Calculated properties

Formula	Symmetry	Theory	Remark	ΔH_mix relative to Y2Cu2Sn (Cmmm) and Y2Ag2Sn (Cmmm) [meV/atom]
Y4Cu3AgSn2	Cm, monoclinic	DFT (LDA)	doubtful: it includes the strain energy of another functional's geometry	7.822